SrMnPuO6 (P-31c); DFT-r2SCAN; conduction-band effective mass parallel to the ab plane 19 mₑ; electron effective mass along the c axis 35 mₑ
CrNb2Se4 (C2/m); DFT-r2SCAN; average QTAIM charge of Cr 1.15 e; average QTAIM charge of Nb 1.29 e; average QTAIM charge of Se -0.93 e
(SOF3)(AsF6) (Pnma); DFT-r2SCAN; r2SCAN band gap without spin-orbit coupling 5.66 eV
kesterite-type copper magnesium tin selenide; r2SCAN shifted to the HSE06 gap; refractive index in the long-wavelength limit 3.00; electronic dielectric constant 8.99; refractive index n (λ = 589 nm) 3.21; long-wavelength birefringence 0.042; birefringence value (Δn) at λ = 589 nm 0.115; optical absorption edge at 1 μm⁻¹ (direct transitions only) 1.00 eV
YRh3Ga2 (P6/mmm); DFT-r2SCAN; shortest Rh–Ga bond length 2.48 Å; shortest Y–Ga bond length 3.21 Å
FrTiPo2 (C2/c); DFT-HSE06; computed minimum direct band gap 1.83 eV; computed energy gap including spin-orbit interaction 1.81 eV
LiMgPtSn (F-43m); DFT-r2SCAN; reflectivity at 450 nm 37 %; reflectivity at 550 nm 11 %; reflectivity at 633 nm 54 %; reflectivity at 650 nm 65 %
Cr2Ti2O7 (C2/m); r2SCAN+U; ratio of bulk modulus to shear modulus 2.70; longitudinal wave velocity 7.81 km s⁻¹; transverse wave speed cT 3.89 km s⁻¹; Debye sound velocity vD 4.36 km s⁻¹; Debye characteristic temperature 566 K; minimum phonon thermal conductivity 1.6 W/m·K